crystal  case  method  remark  result
Mo(110) (clean surface)  reaction InCp → C5H4In* + H* (by C-H scission; InCp = (cyclopentadienyl)indium), supercell area 1.12 nm², p_gas = 10 Pa  transition-state theory on rev-vdW-DF2//r2SCAN+rVV10  this method missed its lab check on sticking probabilities; a higher saddle may lie on the way; with estimated vibrations  base-10 logarithm of the reverse rate coefficient in s⁻¹ at 250 °C 4.9; log10 of the reaction probability at 250 °C 0.0
amorphous indium-gallium oxide (3:1 In:Ga)  In atom (bonded to 6 O; 3.47 Å from the defect) at interstitial H (charge -1; as a hydroxyl; nearest metals In at 2.6 Å, Ga at 2.6 Å, In at 2.8 Å, In at 2.8 Å and In at 3.1 Å)  r²SCAN  not checked against measurements; a learned potential made the glass; it may ionize in a larger cell; metals trap two of the electrons, and in HSE06 such forms are almost never as stable as charge +1; includes a lasting rearrangement of the glass; without the cell's charged background, about 0.2 eV higher per unit of positive charge; with the core hole its sign may differ  In 1s binding energy shift in the initial-state approximation, relative to the In mean in the pristine film -0.22 eV; In 1s binding energy shift without final-state effects, relative to the same atom in the absence of the defect 0.19 eV